Within RPBE//rev-vdW-DF2, the reaction Ru(Me-amd)2* + H* → Ru(Me-amd)* + HMe-amd* on Ru(0001) (HMe-amd: N,N'-dimethylacetamidine, Me-amd: N,N'-dimethylacetamidinate) (remark: the path may rise further; a much lower path may exist; only an estimate, as no saddle converged) is found to have an activation barrier from the separately adsorbed reactants of 0.95 eV. Within r2SCAN+rVV10//rev-vdW-DF2, the reaction NH3* + Cl* → NH2* + HCl* on Mo(321) (remark: the same calculation in rev-vdW-DF2 missed its lab check; the barrier may be too low, as DFT didn't follow the whole path) is found to have an activation barrier from the separately adsorbed reactants of 2.37 eV. Within optB88-vdW//rev-vdW-DF2, AlF* + H* → Al* + HF* on the Al-terminated Al₃Ti(110) surface (remark: the same calculation in rev-vdW-DF2 missed its lab check; a lower path, on which other bonds change too, may exist) is found to have an activation barrier from the separately adsorbed reactants of 2.17 eV. Rh(CH₂CHCH₂)₃* + O* → Rh(CH₂CHCH₂)₂(CH₂CHCH)* + OH* over Rh(111) at an O precoverage of 10.2 per nm² (slab cell with a surface area of 1.57 nm²) was studied in RPBE//rev-vdW-DF2, where its activation barrier from the separately adsorbed reactants equals 1.71 eV. Within rev-vdW-DF2, the reaction AlH3Cl* + Cu* → AlH2Cl* + CuH* on Cu(111) (remark: this method missed its lab check; the saddle is only one stage's, and another may be higher; DFT didn't follow the whole path) is found to have an activation barrier from the separately adsorbed reactants of 0.24 eV. Within optB88-vdW//rev-vdW-DF2, the reaction dmap* + N2H4* → Hdmap* + NH2NH* on Ni(111) (Hdmap: 1-dimethylamino-2-propanol, dmap: 1-dimethylamino-2-propoxide) (remark: the same calculation in rev-vdW-DF2 missed its lab check; the saddle is only one stage's, and another may be higher; DFT didn't follow the whole path) is found to have an activation barrier from the separately adsorbed reactants of 0.75 eV. SiI* + H* → HI* + Si* on tetragonal MoSi₂ (112), Si-terminated surface was studied in rev-vdW-DF2 (remark: this method missed its lab check; the surface itself rearranges; only an estimate, as no saddle converged), where its activation barrier from the separately adsorbed reactants equals 1.25 eV. Al(C₂H₅)₃* + TiF₄* -> Al(C₂H₅)₃F* + TiF₃* on γ-TiAl(110) with Al termination was studied in optB88-vdW//rev-vdW-DF2 (remark: the same calculation in rev-vdW-DF2 missed its lab check; only an estimate, as no saddle converged), where its activation barrier from the separately adsorbed reactants equals 0.73 eV. Within rev-vdW-DF2, the reaction AlCl* + H* → Al* + HCl* on Al-terminated θ-CuAl2(001) (remark: this method missed its lab check; only an estimate, as no saddle converged; the top lies below the separated reactants or products) is found to have an activation barrier from the separately adsorbed reactants of 1.20 eV. the reaction CCHCH2CH(O)CHC* + O* → CCHCH(O)CH2CC* + OH* on W(110) was studied in optB88-vdW//rev-vdW-DF2 (remark: the same calculation in rev-vdW-DF2 missed its lab check), where its activation barrier from the separately adsorbed reactants equals 1.66 eV. Within optB88-vdW//rev-vdW-DF2, the reaction CH₃CH₂C(O)CHCCC* + O* → CH₃CHC(O)CHCCC* + OH* on the Ir(211) surface (remark: the same calculation in rev-vdW-DF2 missed its lab check) is found to have an activation barrier from the separately adsorbed reactants of 1.63 eV. Within r2SCAN+rVV10//rev-vdW-DF2, the reaction TiCl₂* + H* → TiCl* + HCl* on Si-terminated C54-TiSi₂(111) (remark: the same calculation in rev-vdW-DF2 missed its lab check) is found to have an activation barrier from the separately adsorbed reactants of 1.54 eV. Within r2SCAN+rVV10//rev-vdW-DF2, the H₂O* + I* -> HI* + OH* step on the Si-terminated TaSi₂(101̄2) slab (remark: the same calculation in rev-vdW-DF2 missed its lab check; the surface itself rearranges) is found to have an activation barrier from the separately adsorbed reactants of 0.87 eV. the reaction of adsorbed WCl with adsorbed H to give adsorbed W and adsorbed HCl on the Si-terminated (112) surface of tetragonal WSi₂ was studied in r2SCAN+rVV10//rev-vdW-DF2 (remark: the same calculation in rev-vdW-DF2 missed its lab check; only an estimate, as no saddle converged; the top lies below the separated reactants or products), where its activation barrier from the separately adsorbed reactants equals 3.07 eV. Within r2SCAN+rVV10//rev-vdW-DF2, the reaction Ni(CH2CHCH2)* + H* → Ni* + CH3CHCH2* on Ni/Si-terminated NiSi(111) (remark: the same calculation in rev-vdW-DF2 missed its lab check; the saddle is only one stage's, and another may be higher; DFT didn't follow the whole path) is found to have an activation barrier from the separately adsorbed reactants of 1.50 eV.